When a neutral Co-on-Al antisite (Co<sub>Al</sub>) in AlCuCo in P3m1 (27-site supercell, all Δμ = 0 relative to the elemental phases) is calculated with DFT (PBEsol), the formation energy E<sub>f</sub> is -0.3 eV.
When the (010) surface of CoMoNbTi in Imm2 (slab thickness = 8.5 Å) is calculated with WC (remark: doubtful: it includes the strain energy of another functional's geometry), the γ<sub>surf</sub> is 2.4 J m-2.
When a neutral Te vacancy (site 3 of 4) in NbW3Se4Te4 in P3m1 (36-atom cell) is calculated with r2SCAN+rVV10, the mean radial shift ⟨Δr⟩ of the defect's first neighbours (negative if inward) is 0.210 Å and the maximum host-atom displacement Δr<sub>max</sub> is 0.576 Å.
When a neutral Sb-on-As antisite (Sb<sub>As</sub>) (next to 6 Hf) in ordered Hf<sub>0.75</sub>Zr<sub>0.25</sub>Sb<sub>0.5</sub>As<sub>0.5</sub> in P3m1 (32-site supercell, all Δμ = 0 relative to the elemental phases) is calculated with HSE06 hybrid DFT (remark: doubtful: it includes the strain energy of another functional's geometry), the formation energy E<sub>f</sub> is 1.6 eV.
When the (101) surface of AlCr in P4/nmm (slab thickness = 10.6 Å) is calculated with HSE06 hybrid DFT, the calculated energy gap is 0.0 eV.
We ran HSE06 hybrid DFT on neutral O in an interstitial position (O<sub>i</sub>) in WV<sub>2</sub> in I4/mmm (supercell of 27 atoms, under vanadium-rich conditions) (remark: doubtful: it includes the strain energy of another functional's geometry) and found that its formation energy E<sub>f</sub> is -3.3 eV.
We ran HSE06 hybrid DFT on Mo6CuPt in Pm-3 and found that its calculated energy gap is 0.0 eV.
We ran r2SCAN meta-GGA on Pd<sub>2</sub>Ge in I4/mmm and found that its electronic density of states near the Fermi level (within about 0.4 eV) is 0.353 states/eV per atom.
We ran DFT (PBEsol) on the (100) surface of ScLuO<sub>3</sub> in Pnma (slab thickness = 11.3 Å) and found that its γ<sub>surf</sub> is 1.4 J m-2.
When the (110) surface of InCrHf<sub>2</sub> in P4/mmm (slab thickness = 9.2 Å) is calculated with TASK (remark: doubtful: the cells may be in different spin or electronic states, so their differences needn't come from the stated change), the work function φ is 4.3 eV.
When the (110) surface of CuAgLa<sub>2</sub> in P4/mmm (slab thickness = 7.9 Å) is calculated with r2SCAN+SOC, the work function φ is 2.9 eV.
When Zr3Se4 in C2/m is calculated with vdW-DF3-opt2, the electronic density of states near the Fermi level (within about 0.2 eV) is 0.585 states/eV per atom.
We ran DFT (PBEsol) on Ag<sub>3</sub>Ni<sub>4</sub>Ru in P1 and found that its magnetic moment is 0.3 Bohr magnetons per atom.
We ran DFT (PBEsol) on Mg substituting for Mn (Mg<sub>Mn</sub>) in Ir<sub>3</sub>Mn in I4/mmm (1 of 8 replaced) and found that its electronic density of states near the Fermi level (within about 0.4 eV) is 0.862 states/eV per atom, its electron spin polarization in an energy window around E<sub>F</sub> is 1.52 %, its total magnetization of the cell is 1.575 Bohr magnetons and its maximum spin magnetic moment on a single atom is 2.581 Bohr magnetons.
When the (010) surface of SnRbCl<sub>3</sub> in Amm2 (slab thickness = 19.0 Å) is calculated with HSE06 hybrid DFT (remark: doubtful: the cells may differ in a second way, such as a distortion that only some of them made, so their differences needn't come from the stated change), the calculated lowest direct band-gap energy E<sub>dir</sub> is 2.532 eV.
When Ru substituting for Ir (Ru<sub>Ir</sub>) in A15 IrV<sub>3</sub> in Pm-3n (1 of 8 replaced) is calculated with HSE06 hybrid DFT, the electronic density of states near the Fermi level (within about 0.4 eV) is 0.388 states/eV per atom.
When Rh substituting for Sr in Sr2SnO4 in P42/ncm (1 in 8) is calculated with DFT-LDA, the total magnetization of the cell is 1 Bohr magnetons.
When ordered Mg<sub>1.75</sub>Cd<sub>0.25</sub>GeO<sub>4</sub> in C222<sub>1</sub> (middle pair) is calculated with HSE06 hybrid DFT, the shortest Cd–Cd distance is 5.089 Å.
We ran HSEsol on the (110) surface of InBN2 in I-42d (4.8 Å film) and found that its conduction band minimum below the vacuum level is 3.8 eV.
We ran HSEsol on Pb substituting for Sb in Y3Sb2S in P-3m1 (1 in 8) and found that its electronic density of states near the Fermi level (within about 0.4 eV) is 0.234 states/eV per atom.
When the (001) surface of Ni<sub>2</sub>Pt in Cmcm (slab thickness = 9.2 Å) is calculated with r2SCAN meta-GGA, the magnetic moment is 0.7 Bohr magnetons per atom.
We ran DFT (PBEsol) on the neutral Mo self-interstitial (Mo<sub>i</sub>) in In<sub>3</sub>MoZr<sub>4</sub> in P4/mmm (simulation box of 32 atoms) and found that its electronic density of states near the Fermi level (within about 0.4 eV) is 0.609 states/eV per atom.
We ran BEEF-vdW on a neutral Nb-on-Pd antisite (Nb<sub>Pd</sub>) in PdFe<sub>2</sub>Nb in P4/mmm (32-site supercell, all Δμ = 0 relative to the elemental phases) (remark: doubtful: it includes the strain energy of another functional's geometry) and found that its formation energy E<sub>f</sub> is 1.6 eV.
We ran r2SCAN meta-GGA on Zn substituting for Cu (Zn<sub>Cu</sub>) in AlGaCu<sub>4</sub>TiSc in P4/mmm (1 of 16 replaced) and found that its energy of substitution is 0.3 eV.